Computed values

## trigonal TiVN (P3m1)
PBEsol results
remark: without LO-TO splitting
highest optical phonon frequency at Γ: 612 cm-1

## tetragonal NiIn6 (P4/mmm)
LDA results
density of states within about 0.2 eV of the Fermi energy: 0.489 states/eV per atom

## K2NiF4-type C2S, biaxial ε_∥ = +2%, (100) plane
HSE06 results
calculated electronic band gap: 6.1 eV

## monoclinic AgPbBr3 (Pm)
r2SCAN results
calculated electronic band gap: 2.7 eV

## hexagonal CsY2TlSe4 (P-6m2)
PBEsol results
formation energy from the elements: -1.6 eV/atom

## ZnGa2Se4 (P-42m)
WC results
formation energy from the elements: -0.6 eV/atom

## Cd2MgCaSe4 (P2/m)
HSE06 results
calculated electronic band gap: 1.2 eV

## rhombohedral Ti2Fe3P2 (R3m)
PET-OMat-S (machine-learned potential) results
polycrystalline shear modulus in the Voigt-Reuss-Hill approximation: 108.5 GPa
Young's modulus (Voigt–Reuss–Hill average): 276.4 GPa
stiffness matrix element C11: 361.5 GPa
stiffness matrix element C12: 133.2 GPa
stiffness matrix element C13: 134.7 GPa
stiffness matrix element C33: 312.9 GPa

## tetragonal Ba2SrNBi (P4/mmm)
LDA results
wavenumber of the lowest-lying optical phonon at the Brillouin zone centre (negative if imaginary): -34.38 cm-1

## B5N3PAs (Imm2), at 8 GPa
evGW0@r²SCAN results
calculated direct gap E_g,dir: 1.269 eV

## hexagonal platinum(IV) sulfide (PtS2) (P6_3mc), biaxial ε_∥ = +0.8%, (0001) plane
r²SCAN+D3(BJ) results
calculated electronic band gap: 1.0 eV
lab value: unstrained PtS2 (P-3m1): band gap = 0.95 eV

## ZnSiPSb (Cc), +1.5% biaxial strain in the (001) plane
HSE06 results
calculated electronic band gap: 1.3 eV

## orthorhombic NaYSeTe (I2_12_12_1), biaxial ε_∥ = +1.6%, (001) plane
r2SCAN results
largest Te–ligand distance in the first coordination shell: 3.183 Å
out-of-plane strain normal to (001): -3.089 %

## tetragonal MgY3GaSi (I4/mmm)
LDA results
density of states within about 0.4 eV of the Fermi energy: 0.737 states/eV per atom

## tetragonal YSc2InN4 (I-4m2), -2.4% biaxial strain in (001), no Poisson relaxation
MACE-MPA-0 (machine-learned potential) results
elastic strain energy: 21.52 meV/atom
mean biaxial stress (tension positive): -11.95 GPa

## PbSi3CGe3 (Pmm2), +2.4% biaxial strain in the (100) plane
HSE06 results
remark: without LO-TO splitting
highest optical phonon frequency at Γ: 715 cm-1